Simulation summary

## amorphous In-Zn oxide (In:Zn = 1:1), O atom (of a hydroxyl; neighbours Zn at 2.06 Å (which has 5 O), Zn at 2.14 Å (6 O), In at 2.18 Å (6 O); H at 0.972 Å; 0.97 Å from the defect) at interstitial H (charge +1; as a hydroxyl; nearest metals Zn at 2.5 Å, Zn at 2.5 Å, Zn at 2.5 Å, In at 2.7 Å and In at 2.8 Å)
r2SCAN with half a core hole results
remark: such values missed their lab check; a learned potential made the glass; includes a lasting rearrangement of the glass
O K-edge XANES onset shift (same atom, with defect minus without): 1.85 eV
O K-edge absorption centroid shift relative to the same atom without the defect: 1.26 eV

## gaseous SbOBr, name: bromooxoantimony
G0W0@ωB97X-D3(BJ)//ωB97X-D3(BJ) results
remark: not checked against measurements
binding energy of occupied level 8 counted down from the HOMO, degenerate levels counted once: 28.1 eV